[r2SCAN+rVV10] pristine Al(111), surface Al atom (bonded to H and 7 Al; 0.2 Å above the adsorbate-free surface's top heavy atom) beside the adsorbed product of the step H2O → OH* + H* (H2O dissociates at a bond to H), surface concentration Γ = 0.91 nm⁻² (remark: the product may have lower forms): length of the Al–H bond = 1.65 angstrom, Al-Al bond length (min) = 2.67 angstrom, longest Al–Al bond length = 3.01 angstrom